Na₂LiTaNb₂O₆ (R3m), temperature: 300
functional: DFT-r2SCAN
c-axis lattice thermal conductivity at 300 K from the Boltzmann transport equation with r2SCAN: 2.24 W m⁻¹ K⁻¹

SnAs₂ (Pbam), temperature: 300
functional: r2SCAN+rVV10
c-axis lattice thermal conductivity at 300 K from the Boltzmann transport equation with r2SCAN: 16.68 W m⁻¹ K⁻¹